| crystal | space group | case | functional | remark | result |
|---|---|---|---|---|---|
| (11-20) ordered Mg0.4Cd0.6S surface | #166 | t_film = 5.6 Å | r²SCAN | - | specific surface energy 0.98 J m-2 |
| Ag2MnGeTe4 | #121 | neutral Te-on-Mn antisite (Te_Mn), 32-atom supercell, referenced to the pure elements | PBEsol | - | defect formation enthalpy ΔHf 1.25 eV |
| Fe3CoNi | - | film, in (11-20) orientation,, ~7 Å thick | PBEsol | not the ground state | electronic DOS in a window of about ±0.2 eV centered on the Fermi energy 1.055 states/eV per atom; spin polarization near EF -60.92 %; maximum local spin moment 2.933 Bohr magnetons |
| (110) Sc2Cu2Sn surface | #65 | t_film = 7.9 Å | HISS | - | calculated bandgap energy 0.00 eV |
| Mg2Cd3Se2Te3 | #22 | - | HSE06 | - | mean atomic volume 32.0 Å³ per atom |
| Hf2Zr2TaS10 | #164 | neutral H in an interstitial position (H_i), 45 atoms per supercell | r2SCAN+D3(BJ) | - | electronic DOS in a window of about ±0.4 eV centered on the Fermi energy 0.291 states/eV per atom |
| HgSnS | P3m1 | (11-20) surface, 7.9 Å film | PBEsol | - | E_vac − E_VBM 4.63 eV |
| MgCd2Cl6 | #12 | - | TASK | - | orientationally averaged effective hole mass (harmonic average) 2.084 m_0 |
| 6R-tantalum diselenide | - | W substitutional on Ta (W_Ta) (site 1 of 2), 1 out of 8 | MACE-MPA-0 (machine-learned potential) | doubtful: it includes the strain energy of another functional's geometry | substitution energy 1.24 eV |
| In2Al3Ga3P6Sb2 | #8 | - | PBEsol | - | formation energy from the elements -0.25 eV atom⁻¹ |
| (110) RbKNaSb surface | #216 | t_film = 5.8 Å | MS2 | - | E_vac − E_VBM 1.94 eV |
| InGa4BAs6 | #115 | Pb substitutional on In (Pb_In), 1 out of 4 | r²SCAN | - | substitution energy 1.60 eV |